First-principles data

α-cristobalite SiO2(101) with 4.9 Si-H per nm², etch step (*O)3SiH + HF(g) + NH3(g) → (*O)2SiHF + *OH + NH3(g) (HF breaking the Si-O back bond, with NH3 as the proton's relay), 1.63 nm² cell; HSE06-D3(BJ)//r²SCAN+rVV10 (remark: not checked against measurements); coadsorption energy E_coads of both reactant molecules (negative = bound): -0.90 eV; relative energy of the separated products (separated reactants = 0): 0.15 eV; energy of the separated products relative to the separated reactants for the best site found: -0.28 eV; relative energy of the adsorbed product state (separated reactants = 0): -0.46 eV